Relaxed structures from a DFT study of Hf on Al's site next to a vacancy of O in Al2O3 (R-3c)

They can include metastable forms and reference structures, such as a clean host or a free molecule. Learned potentials proposed many of the starting structures, and made any amorphous part.

A periodic cell (Al75HfO113, charge +1), relaxed in HSE06:
189
Lattice="4.7529 10.9763 -4.3267 7.1293 -9.6043 -4.3267 -11.8822 -1.372 -4.3267" pbc="T T T"
O -0.73 -1.483 -11.9
O 1.641 0.108 -11.904
O -0.923 1.374 -11.902
Al -0.004 0.003 -11.061
Al -0.006 -2.731 -10.586
Al -2.377 1.371 -10.576
Al 2.372 1.367 -10.579
O -1.646 -5.375 -9.726
O -3.827 -4.115 -9.732
O 0.916 -4.107 -9.743
O -1.647 -2.855 -9.732
O 3.1 -2.865 -9.73
O -4.025 -1.259 -9.734
O 0.728 -1.258 -9.738
O 5.478 -1.261 -9.733
O -1.456 0.001 -9.737
O 3.298 0.001 -9.739
O -4.027 1.262 -9.737
O 0.727 1.261 -9.741
O 5.476 1.266 -9.738
O -1.653 2.855 -9.735
O 3.101 2.861 -9.742
O -3.833 4.115 -9.733
O 0.914 4.112 -9.735
O -1.653 5.375 -9.731
Al -4.739 -5.486 -8.883
Al -0.011 -5.455 -8.891
Al -2.376 -1.368 -8.897
Al 2.376 -1.363 -8.898
Al 7.125 -1.377 -8.886
Al -4.752 2.744 -8.902
Al -0.005 2.74 -8.898
Al 4.734 2.74 -8.881
Al -2.381 6.857 -8.892
Al -4.754 -8.231 -8.413
Al -2.389 -4.107 -8.416
Al 2.346 -4.089 -8.417
Al -4.752 -0.004 -8.416
Al 0.003 0.001 -8.419
Al 4.753 -0.002 -8.414
Al 9.505 -0.003 -8.409
Al -2.375 4.115 -8.412
Al 2.361 4.118 -8.401
Al -4.756 8.228 -8.415
O -0.938 -9.618 -7.579
O -3.102 -8.345 -7.578
O -5.479 -6.747 -7.571
O -0.693 -6.739 -7.558
O -3.29 -5.489 -7.568
O 4.023 -4.253 -7.561
O -5.475 -4.228 -7.567
O -0.73 -4.218 -7.559
O -3.105 -2.63 -7.571
O 1.643 -2.616 -7.571
O 6.401 -2.633 -7.569
O -5.675 -1.374 -7.574
O -0.923 -1.368 -7.573
O 3.831 -1.375 -7.576
O 8.584 -1.373 -7.567
O -3.106 -0.109 -7.568
O 1.651 -0.108 -7.576
O 6.401 -0.11 -7.573
O -5.481 1.484 -7.566
O -0.723 1.48 -7.58
O 4.024 1.484 -7.575
O 8.778 1.483 -7.57
O -3.299 2.741 -7.569
O 1.455 2.742 -7.572
O 6.2 2.75 -7.578
O -5.48 4.001 -7.561
O -0.727 4.002 -7.572
O 4.017 4.006 -7.571
O 8.78 4.008 -7.575
O -7.856 5.601 -7.571
O -3.11 5.589 -7.56
O 1.643 5.602 -7.562
O -5.677 6.86 -7.574
O -0.929 6.85 -7.569
O -3.11 8.113 -7.569
Hf 2.289 -6.724 -6.963
Al -7.131 1.352 -6.754
Al -7.128 -6.858 -6.728
Al -2.394 -6.871 -6.724
Al -4.755 -2.745 -6.729
Al 0.005 -2.718 -6.726
Al 4.752 -2.736 -6.728
Al 9.51 -2.739 -6.73
Al -2.366 1.373 -6.746
Al 2.378 1.371 -6.733
Al 7.128 1.372 -6.732
Al -4.76 5.492 -6.735
Al -0.002 5.484 -6.727
Al 4.753 5.488 -6.728
Al -2.382 9.596 -6.733
Al -7.136 -1.387 -6.259
Al -2.377 -1.378 -6.257
Al 2.383 -1.366 -6.252
Al -4.748 2.735 -6.268
Al 0.012 2.742 -6.258
Al -9.504 2.75 -6.252
Al 2.38 -9.643 -6.227
Al -4.758 -5.488 -6.243
Al 4.83 -5.457 -6.229
Al -0.108 -5.417 -6.206
Al 7.131 -1.371 -6.246
Al 4.751 2.746 -6.245
Al -2.379 6.86 -6.249
Al 2.376 6.856 -6.239
Al 7.131 6.859 -6.243
O 3.085 -8.135 -5.389
O 5.68 -6.86 -5.408
O 0.876 -6.807 -5.398
O -1.694 -5.59 -5.393
O 3.14 -5.57 -5.399
O 7.863 -5.6 -5.405
O -8.781 -4.007 -5.406
O -4.032 -4.006 -5.402
O 0.727 -3.997 -5.408
O 5.499 -3.988 -5.399
O -6.212 -2.748 -5.408
O -1.456 -2.746 -5.406
O 3.301 -2.742 -5.411
O -8.782 -1.488 -5.412
O -4.023 -1.495 -5.413
O 0.732 -1.485 -5.409
O 5.482 -1.481 -5.409
O -6.413 0.104 -5.43
O -1.64 0.103 -5.413
O 3.108 0.112 -5.414
O -8.587 1.37 -5.411
O -3.839 1.369 -5.384
O 0.928 1.37 -5.412
O 5.675 1.375 -5.41
O -1.635 2.623 -5.427
O 3.107 2.633 -5.408
O -4.029 4.194 -5.365
O 0.731 4.227 -5.407
O 5.482 4.228 -5.408
O -1.45 5.492 -5.408
O 3.301 5.485 -5.403
O 0.728 6.748 -5.401
O 5.482 6.745 -5.408
O 3.104 8.342 -5.408
O 0.924 9.592 -5.401
O -6.366 2.645 -5.343
Al 4.754 -8.237 -4.565
Al -9.524 -0.018 -4.571
Al -4.763 -0.043 -4.585
Al 0.021 -0.006 -4.569
Al 4.755 0 -4.573
Al -2.333 4.121 -4.586
Al 2.38 4.113 -4.568
Al 4.752 8.231 -4.571
Al -2.396 -4.101 -4.546
Al 2.379 -4.094 -4.55
Al 2.384 -6.865 -4.07
Al -4.762 -2.764 -4.082
Al -0.007 -2.741 -4.078
Al 4.761 -2.739 -4.08
Al -7.193 1.339 -4.129
Al -2.331 1.322 -4.12
Al 2.378 1.369 -4.093
Al 0.021 5.499 -4.083
Al 4.754 5.49 -4.084
O 1.652 -5.377 -3.251
O -5.557 1.147 -3.276
O -0.709 1.252 -3.252
O 4.022 1.254 -3.254
O -2.963 2.839 -3.273
O -0.923 -4.118 -3.244
O 3.834 -4.11 -3.241
O -3.108 -2.857 -3.241
O 1.646 -2.857 -3.245
O -5.48 -1.291 -3.242
O -0.731 -1.26 -3.246
O 4.024 -1.263 -3.246
O -3.308 0.002 -3.242
O 1.461 -0.006 -3.25
O 1.66 2.855 -3.246
O -0.888 4.133 -3.238
O 3.846 4.115 -3.231
O 1.663 5.378 -3.242
Al -2.375 -1.377 -2.4
Al 2.375 -1.375 -2.404
Al 0.018 2.737 -2.408
Al -0.001 -0.006 -1.925
O 0.919 -1.375 -1.085
O -1.653 -0.112 -1.086
O 0.725 1.481 -1.087

A periodic cell (Al75HfO113, net moment 1 μB), relaxed in HSE06:
189
Lattice="4.7529 10.9763 -4.3267 7.1293 -9.6043 -4.3267 -11.8822 -1.372 -4.3267" pbc="T T T"
O -0.729 -1.482 -11.901
O 1.638 0.104 -11.903
O -0.927 1.373 -11.902
Al -0.007 0.001 -11.059
Al 0 -2.737 -10.585
Al -2.38 1.37 -10.579
Al 2.371 1.361 -10.576
O 0.917 -4.105 -9.761
O -1.637 -5.372 -9.721
O -3.827 -4.117 -9.732
O -1.647 -2.852 -9.734
O 3.107 -2.862 -9.737
O -4.026 -1.261 -9.731
O 0.727 -1.259 -9.737
O 5.48 -1.262 -9.732
O -1.457 -0.001 -9.736
O 3.294 -0.007 -9.736
O -4.028 1.258 -9.733
O 0.724 1.258 -9.74
O 5.471 1.262 -9.732
O -1.652 2.854 -9.74
O 3.088 2.85 -9.729
O -3.832 4.116 -9.735
O 0.909 4.111 -9.735
O -1.651 5.375 -9.738
Al -4.746 -5.489 -8.888
Al 0.017 -5.446 -8.855
Al -2.376 -1.371 -8.894
Al 2.377 -1.386 -8.896
Al 7.13 -1.37 -8.89
Al -4.751 2.744 -8.898
Al -0.007 2.737 -8.898
Al 4.723 2.729 -8.863
Al -2.38 6.857 -8.894
Al -4.761 -8.232 -8.417
Al 2.359 -4.154 -8.403
Al -2.387 -4.113 -8.414
Al -4.753 -0.003 -8.411
Al 0.004 -0.004 -8.418
Al 4.751 -0.005 -8.415
Al 9.506 0.003 -8.411
Al -2.375 4.116 -8.416
Al 2.361 4.117 -8.401
Al -4.754 8.227 -8.415
O -0.944 -9.625 -7.577
O -3.114 -8.353 -7.574
O -0.739 -6.77 -7.565
O -5.484 -6.748 -7.573
O -3.3 -5.491 -7.567
O -5.479 -4.227 -7.57
O -0.751 -4.212 -7.552
O 4.07 -4.214 -7.582
O -3.109 -2.63 -7.571
O 1.649 -2.626 -7.572
O 6.414 -2.624 -7.569
O -5.675 -1.376 -7.573
O -0.923 -1.37 -7.571
O 3.834 -1.371 -7.571
O 8.589 -1.369 -7.567
O -3.105 -0.11 -7.567
O 1.649 -0.112 -7.574
O 6.401 -0.11 -7.571
O -5.48 1.484 -7.565
O -0.723 1.478 -7.583
O 4.02 1.476 -7.567
O 8.779 1.48 -7.562
O -3.295 2.733 -7.586
O 1.453 2.739 -7.57
O -5.479 4.002 -7.573
O -0.725 4.004 -7.577
O 8.772 4.008 -7.572
O -7.857 5.604 -7.576
O -3.102 5.604 -7.583
O 1.642 5.604 -7.564
O -5.673 6.861 -7.58
O -0.923 6.855 -7.572
O -3.106 8.119 -7.573
O 6.195 2.737 -7.55
O 3.999 3.998 -7.544
Hf 2.194 -6.654 -6.949
Al -7.133 -6.86 -6.732
Al -2.398 -6.876 -6.724
Al -4.756 -2.745 -6.729
Al 0.007 -2.731 -6.728
Al 4.761 -2.735 -6.733
Al 9.515 -2.738 -6.726
Al -7.127 1.357 -6.745
Al -2.366 1.375 -6.74
Al 2.375 1.366 -6.729
Al 7.128 1.37 -6.726
Al -4.748 5.491 -6.731
Al -0.002 5.488 -6.728
Al 4.751 5.484 -6.727
Al -2.377 9.598 -6.731
Al 4.804 -5.466 -6.264
Al -7.137 -1.385 -6.259
Al -2.378 -1.373 -6.252
Al 2.379 -1.373 -6.254
Al -4.743 2.749 -6.264
Al 0.013 2.745 -6.259
Al -2.378 6.86 -6.251
Al 2.377 -9.605 -6.231
Al -4.759 -5.488 -6.248
Al -0.083 -5.443 -6.2
Al 7.135 -1.372 -6.249
Al 4.751 2.743 -6.236
Al -9.497 2.755 -6.244
Al 2.379 6.86 -6.241
Al 7.128 6.859 -6.244
O -3.978 4.227 -5.467
O 3.088 -8.138 -5.371
O 5.678 -6.855 -5.412
O -1.693 -5.594 -5.393
O 3.126 -5.556 -5.396
O 7.867 -5.6 -5.402
O -8.781 -4.004 -5.41
O -4.033 -4.004 -5.405
O 0.716 -3.985 -5.389
O 5.495 -3.995 -5.403
O -6.213 -2.748 -5.411
O -1.463 -2.74 -5.401
O 3.3 -2.74 -5.407
O -8.784 -1.488 -5.413
O -4.027 -1.489 -5.411
O 0.728 -1.479 -5.409
O 5.484 -1.482 -5.409
O -6.416 0.101 -5.433
O -1.646 0.109 -5.41
O 3.105 0.109 -5.411
O -8.59 1.363 -5.414
O -3.837 1.377 -5.393
O 0.926 1.371 -5.411
O 5.673 1.37 -5.4
O -6.371 2.643 -5.351
O -1.627 2.627 -5.437
O 3.106 2.628 -5.4
O 0.74 4.23 -5.412
O 5.48 4.227 -5.402
O -1.436 5.496 -5.417
O 3.3 5.489 -5.399
O 5.48 6.748 -5.408
O 0.735 6.754 -5.402
O 3.104 8.348 -5.409
O 0.921 9.602 -5.405
O 0.834 -6.829 -5.306
Al 4.742 -8.229 -4.57
Al -2.394 -4.103 -4.551
Al -9.528 -0.017 -4.568
Al -4.766 -0.026 -4.577
Al 0.009 0 -4.569
Al 4.752 -0.003 -4.57
Al -2.339 4.124 -4.594
Al 2.382 4.113 -4.564
Al 4.752 8.233 -4.57
Al 2.373 -4.095 -4.548
Al 2.364 -6.88 -4.081
Al -4.761 -2.755 -4.083
Al -0.009 -2.739 -4.079
Al 4.757 -2.744 -4.087
Al -7.195 1.338 -4.122
Al -2.35 1.361 -4.103
Al 2.377 1.37 -4.089
Al 0.024 5.501 -4.085
Al 4.756 5.491 -4.082
O -5.563 1.147 -3.284
O -0.712 1.257 -3.252
O 4.022 1.254 -3.252
O -2.966 2.889 -3.3
O 1.652 -5.375 -3.239
O -0.926 -4.118 -3.24
O 3.832 -4.107 -3.238
O -3.108 -2.853 -3.242
O 1.643 -2.852 -3.241
O -5.48 -1.289 -3.241
O -0.734 -1.257 -3.245
O 4.024 -1.263 -3.247
O -3.308 0.013 -3.242
O 1.458 -0.003 -3.248
O 1.662 2.856 -3.243
O -0.867 4.138 -3.243
O 3.846 4.116 -3.231
O 1.668 5.381 -3.24
Al -2.384 -1.367 -2.401
Al 2.373 -1.373 -2.403
Al 0.015 2.745 -2.41
Al -0.005 -0.002 -1.927
O 0.917 -1.372 -1.086
O -1.653 -0.108 -1.084
O 0.723 1.482 -1.087

A periodic cell (Al75HfO113, charge -1, net moment 2 μB), relaxed in HSE06:
189
Lattice="4.7529 10.9763 -4.3267 7.1293 -9.6043 -4.3267 -11.8822 -1.372 -4.3267" pbc="T T T"
O -0.729 -1.485 -11.899
O 1.635 0.097 -11.902
O -0.927 1.368 -11.9
Al -0.007 -0.004 -11.057
Al 0.006 -2.747 -10.577
Al -2.379 1.371 -10.582
Al 2.371 1.359 -10.576
O 0.919 -4.107 -9.76
O -1.623 -5.375 -9.718
O -3.821 -4.116 -9.732
O -1.644 -2.852 -9.735
O 3.111 -2.861 -9.732
O -4.022 -1.262 -9.733
O 0.727 -1.261 -9.734
O 5.481 -1.263 -9.731
O -1.457 -0.002 -9.735
O 3.293 -0.009 -9.735
O -4.025 1.255 -9.739
O 0.723 1.256 -9.737
O 5.467 1.261 -9.734
O 3.082 2.846 -9.721
O -1.65 2.853 -9.738
O -3.831 4.115 -9.734
O 0.908 4.113 -9.733
O -1.649 5.374 -9.733
Al -4.74 -5.487 -8.887
Al -2.373 -1.376 -8.892
Al 2.38 -1.396 -8.895
Al 7.132 -1.364 -8.894
Al -4.75 2.739 -8.897
Al -0.007 2.738 -8.896
Al 4.728 2.735 -8.87
Al -2.381 6.854 -8.89
Al 0.084 -5.508 -8.832
Al -4.765 -8.234 -8.416
Al -2.364 -4.127 -8.414
Al -4.75 -0.008 -8.42
Al 0.006 -0.004 -8.416
Al 4.751 -0.002 -8.419
Al 9.507 0.003 -8.412
Al -2.379 4.116 -8.412
Al 2.365 4.12 -8.405
Al -4.755 8.222 -8.411
Al 2.333 -4.187 -8.323
O -0.952 -9.63 -7.58
O -3.129 -8.363 -7.566
O -0.798 -6.796 -7.577
O -5.486 -6.749 -7.571
O -3.307 -5.489 -7.564
O -5.479 -4.226 -7.568
O 4.107 -4.195 -7.585
O -3.106 -2.633 -7.574
O 1.644 -2.605 -7.563
O 6.423 -2.617 -7.569
O -5.674 -1.382 -7.583
O -0.923 -1.366 -7.568
O 3.837 -1.364 -7.569
O 8.594 -1.368 -7.567
O -3.105 -0.112 -7.569
O 1.65 -0.103 -7.574
O 6.404 -0.107 -7.574
O -5.475 1.472 -7.591
O -0.724 1.479 -7.581
O 4.021 1.479 -7.569
O 8.782 1.476 -7.56
O -3.294 2.729 -7.591
O 1.451 2.743 -7.57
O 6.198 2.743 -7.554
O -5.477 4.001 -7.578
O -0.726 4.004 -7.576
O 8.776 4.002 -7.564
O -7.857 5.602 -7.578
O -3.102 5.604 -7.58
O 1.641 5.605 -7.566
O -5.672 6.858 -7.575
O -0.922 6.854 -7.573
O -3.105 8.118 -7.573
O -0.755 -4.202 -7.538
O 3.997 4 -7.542
Hf 2.181 -6.604 -6.967
Al -7.126 1.353 -6.755
Al -7.136 -6.86 -6.731
Al -2.405 -6.88 -6.726
Al -4.753 -2.745 -6.732
Al 0.002 -2.729 -6.718
Al 4.768 -2.727 -6.733
Al 9.522 -2.744 -6.719
Al -2.371 1.378 -6.736
Al 2.376 1.371 -6.731
Al 7.129 1.376 -6.734
Al -4.747 5.486 -6.699
Al -0.001 5.489 -6.727
Al 4.753 5.486 -6.728
Al -2.375 9.601 -6.735
Al 4.793 -5.461 -6.254
Al -7.139 -1.392 -6.263
Al -2.383 -1.369 -6.251
Al 2.375 -1.368 -6.254
Al 7.142 -1.371 -6.251
Al -4.758 2.744 -6.259
Al 0.011 2.748 -6.257
Al 2.369 -9.577 -6.247
Al -4.76 -5.487 -6.248
Al -0.063 -5.43 -6.212
Al 4.754 2.745 -6.243
Al -9.488 2.753 -6.237
Al -2.381 6.859 -6.246
Al 2.38 6.863 -6.242
Al 7.129 6.859 -6.246
O -6.432 2.586 -5.469
O -3.971 4.218 -5.474
O 3.094 -8.142 -5.367
O 5.682 -6.855 -5.409
O -1.686 -5.593 -5.391
O 7.871 -5.601 -5.397
O -8.783 -4.005 -5.404
O -4.032 -4.004 -5.404
O 0.697 -3.956 -5.359
O 5.503 -3.988 -5.397
O -6.215 -2.756 -5.415
O -1.472 -2.728 -5.393
O 3.302 -2.732 -5.405
O -8.788 -1.494 -5.414
O -4.032 -1.487 -5.413
O 0.724 -1.464 -5.404
O 5.488 -1.479 -5.411
O -6.422 0.076 -5.449
O -1.651 0.114 -5.409
O 3.103 0.111 -5.412
O -8.608 1.343 -5.422
O -3.841 1.375 -5.398
O 0.924 1.374 -5.41
O 5.673 1.367 -5.41
O -1.627 2.63 -5.437
O 3.105 2.627 -5.407
O 0.742 4.232 -5.414
O 5.481 4.228 -5.405
O -1.43 5.497 -5.419
O 3.299 5.491 -5.403
O 5.479 6.749 -5.407
O 0.737 6.757 -5.403
O 3.103 8.35 -5.407
O 0.918 9.609 -5.41
O 0.833 -6.832 -5.305
O 3.162 -5.536 -5.339
Al 4.737 -8.228 -4.572
Al -2.39 -4.103 -4.554
Al 2.371 -4.094 -4.557
Al -9.528 -0.019 -4.567
Al -4.785 -0.021 -4.578
Al 0.001 0.008 -4.567
Al 4.752 -0.002 -4.574
Al -2.345 4.132 -4.587
Al 2.384 4.114 -4.562
Al 4.752 8.231 -4.564
Al 2.375 -6.867 -4.109
Al -4.761 -2.755 -4.086
Al -0.01 -2.732 -4.072
Al 4.757 -2.746 -4.086
Al -7.19 1.348 -4.125
Al -2.362 1.371 -4.098
Al 2.374 1.371 -4.09
Al 0.025 5.503 -4.081
Al 4.758 5.488 -4.081
O -5.581 1.123 -3.304
O 4.02 1.25 -3.263
O -0.716 1.259 -3.251
O -2.957 2.9 -3.296
O 3.831 4.108 -3.255
O 1.651 -5.37 -3.235
O -0.93 -4.113 -3.233
O 3.835 -4.095 -3.221
O -3.11 -2.852 -3.242
O 1.644 -2.845 -3.234
O -5.482 -1.302 -3.243
O -0.738 -1.253 -3.24
O 4.022 -1.263 -3.248
O -3.308 0.014 -3.246
O 1.455 -0.001 -3.246
O 1.656 2.854 -3.247
O -0.856 4.141 -3.239
O 1.668 5.382 -3.238
Al -2.393 -1.362 -2.4
Al 2.372 -1.372 -2.399
Al 0.014 2.749 -2.408
Al -0.007 -0.001 -1.925
O 0.913 -1.373 -1.083
O -1.653 -0.108 -1.082
O 0.719 1.478 -1.085

A periodic cell (Al75HfO113, charge +1), relaxed in DD-r2SCAN (32.2% exact exchange):
189
Lattice="4.7188 10.8976 -4.2966 7.0782 -9.5354 -4.2966 -11.797 -1.3622 -4.2966" pbc="T T T"
O -0.725 -1.47 -11.816
O 1.628 0.108 -11.82
O -0.916 1.365 -11.818
Al -0.005 0.004 -10.982
Al -0.006 -2.71 -10.512
Al -2.36 1.363 -10.503
Al 2.354 1.359 -10.506
O -1.635 -5.336 -9.658
O -3.801 -4.084 -9.664
O 0.908 -4.077 -9.673
O -1.635 -2.833 -9.663
O 3.078 -2.842 -9.662
O 5.438 -1.251 -9.664
O -3.996 -1.249 -9.666
O 0.722 -1.248 -9.67
O -1.447 0.002 -9.669
O 3.272 0.002 -9.671
O -3.999 1.255 -9.668
O 0.722 1.254 -9.673
O 5.436 1.259 -9.669
O -1.642 2.835 -9.667
O 3.078 2.842 -9.674
O -3.807 4.087 -9.665
O 0.905 4.083 -9.667
O -1.642 5.338 -9.663
Al -4.706 -5.446 -8.82
Al -0.014 -5.414 -8.828
Al -2.36 -1.357 -8.834
Al 2.358 -1.35 -8.835
Al 7.073 -1.365 -8.824
Al -4.719 2.726 -8.839
Al -0.006 2.722 -8.835
Al 4.7 2.723 -8.819
Al -2.365 6.809 -8.83
Al -4.721 -8.171 -8.355
Al -2.372 -4.076 -8.358
Al 2.33 -4.053 -8.362
Al -4.719 -0.003 -8.358
Al 0.002 0.002 -8.361
Al 4.719 0 -8.356
Al 9.436 -0.001 -8.35
Al -2.359 4.087 -8.354
Al -4.723 8.17 -8.357
Al 2.343 4.09 -8.343
O -0.932 -9.549 -7.526
O -3.081 -8.283 -7.525
O -5.44 -6.698 -7.518
O -0.687 -6.69 -7.504
O -3.266 -5.449 -7.515
O -5.436 -4.196 -7.514
O -0.726 -4.186 -7.506
O 3.991 -4.22 -7.508
O -3.084 -2.611 -7.517
O 1.63 -2.596 -7.519
O 6.354 -2.613 -7.516
O -5.634 -1.363 -7.521
O -0.916 -1.356 -7.52
O 3.804 -1.364 -7.523
O 8.523 -1.361 -7.514
O -3.085 -0.105 -7.515
O 1.638 -0.105 -7.523
O 6.354 -0.107 -7.52
O -5.443 1.474 -7.512
O -0.719 1.471 -7.527
O 3.994 1.475 -7.522
O 8.714 1.473 -7.517
O -3.276 2.723 -7.515
O 1.445 2.723 -7.519
O 6.156 2.732 -7.525
O -5.441 3.974 -7.507
O -0.723 3.975 -7.519
O 3.987 3.98 -7.518
O 8.716 3.981 -7.522
O -3.089 5.549 -7.506
O -7.8 5.561 -7.517
O 1.63 5.563 -7.508
O -5.636 6.812 -7.52
O -0.922 6.802 -7.516
O -3.089 8.056 -7.516
Hf 2.27 -6.671 -6.924
Al -7.077 -6.808 -6.68
Al -2.377 -6.821 -6.676
Al -4.722 -2.724 -6.681
Al 0.004 -2.697 -6.678
Al 4.717 -2.716 -6.68
Al 9.441 -2.718 -6.682
Al -7.081 1.343 -6.704
Al -2.349 1.365 -6.697
Al 2.361 1.363 -6.685
Al 7.076 1.364 -6.684
Al -0.003 5.446 -6.679
Al -4.726 5.454 -6.687
Al 4.719 5.45 -6.68
Al -2.365 9.528 -6.685
Al 2.361 -9.572 -6.185
Al -4.724 -5.447 -6.2
Al -0.109 -5.376 -6.161
Al 4.795 -5.418 -6.186
Al -7.086 -1.376 -6.217
Al -2.361 -1.366 -6.213
Al 2.365 -1.355 -6.209
Al 7.079 -1.359 -6.203
Al -9.437 2.732 -6.209
Al -4.714 2.717 -6.225
Al 0.012 2.724 -6.215
Al 4.717 2.727 -6.203
Al -2.362 6.812 -6.206
Al 2.358 6.808 -6.196
Al 7.079 6.811 -6.2
O 3.063 -8.077 -5.351
O 0.866 -6.754 -5.361
O 5.64 -6.81 -5.37
O 7.807 -5.558 -5.367
O -1.683 -5.548 -5.355
O 3.118 -5.527 -5.362
O -8.718 -3.978 -5.367
O -4.004 -3.977 -5.364
O 0.721 -3.967 -5.369
O 5.459 -3.959 -5.361
O -6.169 -2.727 -5.37
O -1.447 -2.725 -5.368
O 3.276 -2.721 -5.373
O -8.719 -1.476 -5.374
O -3.995 -1.482 -5.375
O 0.727 -1.472 -5.371
O 5.442 -1.469 -5.371
O -6.368 0.103 -5.393
O -1.628 0.103 -5.375
O 3.086 0.112 -5.376
O -8.526 1.362 -5.372
O 0.92 1.361 -5.374
O 5.633 1.367 -5.372
O -1.623 2.607 -5.39
O 3.085 2.616 -5.37
O 0.726 4.198 -5.369
O 5.442 4.198 -5.369
O 3.276 5.447 -5.365
O -1.441 5.454 -5.37
O 0.723 6.702 -5.363
O 5.443 6.699 -5.369
O 3.082 8.283 -5.37
O 0.916 9.524 -5.363
O -3.813 1.363 -5.344
O -6.319 2.627 -5.302
O -4.001 4.164 -5.324
Al -4.73 -0.042 -4.552
Al -2.314 4.092 -4.552
Al 4.718 -8.176 -4.532
Al -2.38 -4.07 -4.513
Al 2.362 -4.064 -4.517
Al -9.457 -0.017 -4.538
Al 0.02 -0.004 -4.536
Al 4.72 0.001 -4.54
Al 2.362 4.085 -4.535
Al 4.717 8.173 -4.537
Al -4.728 -2.743 -4.054
Al 4.726 -2.718 -4.053
Al -7.142 1.328 -4.099
Al -2.313 1.315 -4.091
Al 2.361 1.36 -4.064
Al 0.021 5.461 -4.055
Al 4.719 5.452 -4.056
Al 2.367 -6.814 -4.045
Al -0.008 -2.72 -4.05
O -5.522 1.135 -3.252
O 1.64 -5.337 -3.228
O -0.916 -4.087 -3.221
O 3.807 -4.079 -3.218
O -3.087 -2.834 -3.218
O 1.633 -2.834 -3.221
O -5.442 -1.283 -3.219
O -0.726 -1.251 -3.223
O 3.994 -1.253 -3.223
O -3.284 0.004 -3.219
O 1.451 -0.005 -3.227
O -0.703 1.245 -3.229
O 3.992 1.247 -3.231
O -2.936 2.821 -3.249
O 1.648 2.835 -3.222
O -0.88 4.106 -3.215
O 3.819 4.087 -3.207
O 1.651 5.341 -3.219
Al -2.359 -1.365 -2.382
Al 2.358 -1.364 -2.386
Al 0.017 2.718 -2.39
Al -0.001 -0.004 -1.912
O 0.911 -1.364 -1.077
O -1.641 -0.109 -1.078
O 0.72 1.471 -1.079
